[r²SCAN] Nb₃₁CrGe₁₅B [Cm]: V/N = 16.8 Å3/atom